Ca6Se3O2 (C2/m), -1% biaxial strain in the (001) plane
functional: PBEsol
ΔE vs. the undeformed cell: 1.615 meV per atom
average in-plane stress (tensile positive): -1.161 GPa

orthorhombic cesium lead tribromide, +0.8% strain applied along the [001] axis
functional: r2SCAN
lowest zone-center optical phonon frequency (negative if imaginary): 18.84 cm-1
average high-frequency dielectric constant: 3.624
static refractive index n(0) averaged over directions: 1.904

As2BaNa2Sr (P-4m2, no. 115)
functional: PBEsol
elastic stiffness c13: 16.26 GPa
elastic stiffness c33: 56.45 GPa
elastic stiffness c44: 10.04 GPa
Poisson's ratio (Hill): 0.300
longitudinal sound velocity vl (polycrystalline): 3.638 km s⁻¹
polycrystalline transverse sound velocity: 1.945 km s⁻¹

AlTi2W (Fm-3m, no. 225)
functional: PBEsol
electron-phonon interaction constant lambda: 0.432
mean free path le of conduction electrons at room temperature: 3.628 nm

BBr2Cd2O3Rb (R32, no. 155)
functional: GAM
average high-frequency dielectric constant: 2.644
static refractive index n(0) averaged over directions: 1.626
signed birefringence (nε − nω): 0.039

MoPt (P4/mmm, no. 123)
functional: SCAN
DOS near EF (about ±0.2 eV): 0.767 states/eV per atom
average band velocity magnitude at EF: 4.819 10⁵ m/s

Cd3Pt4Zn (I4/mmm, no. 139)
functional: HSE06
DOS near EF (about ±0.2 eV): 0.192 states/eV per atom

silver(I) phosphate (P-3m1, no. 164)
functional: PET-OMAD-S (machine-learned potential)
remark: without LO-TO splitting
ω_max(Γ): 967 cm-1